Simulation summary

Compound & System & Theory & Remark & Result \\
\hline
adsorbed IrH(PF3)3 on Al/Ir-terminated IrAl(110) & - & rev-vdW-DF2 & - & shortest bond from adsorbate Ir to surface Al 2.58 Å; shortest bond from adsorbate Ir to surface Ir 2.91 Å; shortest bond from adsorbate P to surface Ir 2.47 Å; shortest bond from adsorbate H to surface Ir 1.74 Å; longest Ir-P bond length within the adsorbate 2.31 Å; longest F-P bond length within the adsorbate 1.64 Å \\
Ir(C2H4)2(acac) adsorbed on Ir(211) precovered with 4.4 Al per nm² & 1.82 nm² cell, acac: acetylacetonate & rev-vdW-DF2 & an adsorbed state may be short-lived & shortest bond from adsorbate Ir to surface Al 2.55 Å; shortest bond from adsorbate Ir to surface Ir 3.04 Å; shortest bond from adsorbate C to surface Ir 2.19 Å; shortest bond from adsorbate C to surface Al 2.45 Å; shortest bond from adsorbate O to surface Al 1.81 Å; longest Ir-C bond length within the adsorbate 2.17 Å \\